r2SCAN gives SrNb (space group Pbcm) a calculated density of 4.15 g cm⁻³, a decomposition energy (negative if stable) of 45 meV per atom, a cohesive energy (E_coh) of 4.07 eV/atom and a N(EF) of 0.94 per eV per atom.

r2SCAN+U gives GaV₂O₆ (space group Cm, monoclinic) a V/N of 12.4 Å³ per atom.

r2SCAN+rVV10 predicts that SbSe3 (space group C2) has a heat of formation of -0.16 eV/atom.

the RPA on the spins' coupling (on r2SCAN+U's orbitals) predicts that VOF (space group P2/m) has a RPA ferromagnetic stabilization energy of -64 meV per magnetic atom.